Computed values

a-SiO<sub>2</sub> surface at a coverage of 4.1 OH/nm², band of the O-H stretch of hydrogen-bonded OH bonded to Si (the highest in wavenumber of 3 such; one mode per cell) at the reacting site before the step O-H* + O-SiMe2(NMe2)* → (O)2SiMe2* + HNMe2 (earlier: SiMe2(NMe2)2 binds at O-H and loses NMe2 as HNMe2), 1.5 nm² per periodic cell / rev-vdW-DF2 (remark: not checked against measurements; one small patch, and a learned potential made the glass) / infrared intensity (per cell, field normal to the surface): 30 km/mol
gas-phase dissociative electron attachment e⁻ + MoOCl(NMe2) → MoO(NMe2)⁻ + Cl / PBE0-D3(BJ)//ωB97X-D3(BJ) (remark: not checked against measurements; a ground state's spin is unsure) / thermochemical threshold energy at 0 K: 3.80 eV